amorphous InGaZnO4, O atom (bonded to 2 Ga and 1 Zn; 3.39 Å from the defect) at an O vacancy holding two H (charge +2; as one H on metal and a hydroxyl; the missing O was bonded to 3 In and 1 Zn; nearest metals In at 2.0 Å, In at 2.3 Å, In at 2.4 Å, Zn at 2.4 Å and Zn at 3.0 Å) by r2SCAN (remark: not checked against measurements; a learned potential made the glass; without the cell's charged background, about 0.2 eV higher per unit of positive charge; with the core hole its sign may differ) => initial-state oxygen 1s core-electron binding energy minus its mean value in the film without defects -0.33 eV, initial-state ΔBE(O 1s) vs. the same atom without the defect 0.26 eV